Simulation summary

According to PBEsol on rescaled r2SCAN geometries, interstitial N paired with Cl sitting off-centre in the Ru vacancy in ruthenium metal (P63/mmc) (supercell of 96 sites, d(Cl–N) = 3.52 Å, no host neighbors in common, CN(Cl–Ru) = 3, CN(N–Ru) = 6) (remark: not checked against measurements; may include binding to the vacancy beside Cl; the interaction reaches far, so further shells and periodic images may matter) has a binding energy (positive if they attract) of 0.293 eV.

According to r2SCAN meta-GGA, Ir on Zr's site in monoclinic ZrO2 (P21/c) (net spin 1 μB at charge -2 and 0 μB at charge -3) (remark: one charge is never the lowest (negative U); this method missed its lab check) has a transition level above valence band (-2/-3) of 3.12 eV and a transition level below conduction band (-2/-3) of 1.03 eV.